First-principles data

formula  system  theory  remark  Si 2p3/2 XPS binding energy referred to the vacuum level of the surface before adsorption and calibrated to a single measured peak [eV]  Si 2p3/2 chemical shift referenced to the substrate's own Si 2p3/2 line [eV]
bare Si(100), with buckled dimers (p(2×2))  surface Si atom (bonded to 3 Si, and to Cl of the adsorbate; 0.4 Å below the adsorbate-free surface's top heavy atom) beside reacted SiCl2 (split into ClSi (on Si) and Cl (on Si)), coverage 0.85 per nm²  HSE06 ΔSCF on r²SCAN+rVV10 geometries  its lab check passed, but had no case like this; other products may be lower  105.16  0.87
(101)-oriented α-cristobalite SiO2 with a single-silanol surface concentration of 4.9 × 10¹⁴ cm⁻²  Si atom (bonded to 2 H, and to O of the surface) of intact adsorbed SiH2, surface coverage 0.61 nm⁻²  PBEsol ΔSCF on r²SCAN+rVV10 geometries  its lab check passed, but had no case like this; at best metastable, as a reacted form is lower  106.12  -2.28